Computed values

VF$_{4}$, freestanding sheet; r2SCAN; E$_{vac}$ − E$_{CBM}$: 6.9 eV
Ga$_{4}$InAs$_{5}$(100) slab (space group #44), t$_{film}$ = 6.2 Å; LDA; E$_{vac}$ − E$_{CBM}$: 4.8 eV
H$_{4}$CdZnO$_{4}$ (space group #10), freestanding sheet, thickness of 2 layers; LDA; E$_{vac}$ − E$_{CBM}$: 2.2 eV
TiO$_{2}$(010) slab (space group #62), t$_{film}$ = 7.5 Å; HSE06; E$_{vac}$ − E$_{CBM}$: 3.9 eV [measured: TiO2 (phase not stated): electron affinity 4.1 eV]
SnGeSb$_{4}$Te$_{8}$ (space group #8), freestanding sheet, 1-layer; rVV10 (remark: doubtful); E$_{vac}$ − E$_{CBM}$: 4.5 eV
CdMgTe$_{2}$(11$\bar{2}$0) slab (space group #156), t$_{film}$ = 9.1 Å; LDA; E$_{vac}$ − E$_{CBM}$: 3.9 eV
NaH(110) slab (space group #225), t$_{film}$ = 5.1 Å; PBE0@PBE; E$_{vac}$ − E$_{CBM}$: 1.1 eV
Zn$_{3}$CdMgSe$_{5}$(100) slab (space group #44), t$_{film}$ = 8.2 Å; PBEsol; E$_{vac}$ − E$_{CBM}$: 4.0 eV
CdMg$_{2}$O$_{3}$(110) slab (space group #139), t$_{film}$ = 8.9 Å; PBE0@PBE; E$_{vac}$ − E$_{CBM}$: 2.5 eV
Al$_{3}$B$_{2}$P$_{5}$(100) slab (space group #44), t$_{film}$ = 5.4 Å; PBE; E$_{vac}$ − E$_{CBM}$: 5.2 eV
Mo$_{2}$S$_{3}$Se (space group #8), freestanding sheet, 1-layer; r2SCAN+D3(BJ) (remark: doubtful); E$_{vac}$ − E$_{CBM}$: 4.0 eV
BiSb$_{3}$Te$_{6}$ (space group #8), freestanding sheet, thickness of 2 layers; PBE+D3(BJ); E$_{vac}$ − E$_{CBM}$: 4.3 eV